Computed values

harmonic transition-state theory on RPBE//rev-vdW-DF2 gives the surface reaction SiH3CH3* → SiH2CH3* + H* on silicon-terminated TaSi2(10-12) precovered with 7.9 CH3/nm² (lateral cell area: 1.53 nm²) (remark: the layer has a lower arrangement that the search missed; the surface itself rearranges; counts from the reactant's rearranged layer; the top may be too high, as its layer is in a higher form than the reactant's; only an estimate, as no saddle converged) a log10 γ (reaction probability per gas-phase collision with the surface, no blocking by the layer, 300 °C) of -14.6.
PBEsol on HSE06 geometries gives the fluorine–manganese complex (F_N–Mn_Ga) in hexagonal gallium nitride (charge +1, spin 5/2, about Cs symmetry, nucleus: Ga with 4 N at 1.92 to 1.96 Å, 3.12 Å from the atom with the most spin, mean of 2 alike) a CQ(⁶⁹Ga) of -6.11 MHz and a N↑ − N↓ in the atom's Voronoi cell of 0.011 electrons.